| Crystal | Symmetry | Case | Functional | Remark | Result |
|---|---|---|---|---|---|
| iron palladium selenide (FePd2Se2) | Ibam, #72 | -1.6% [010] uniaxial strain | r2SCAN | - | calculated energy band gap 0.00 eV |
| cobalt indium lead oxide (CoIn2PbO6) | R3, #146 | - | CHGNet 0.3.0 (machine-learned potential) | without LO-TO splitting | highest-frequency Γ mode without LO–TO splitting 457 cm-1 |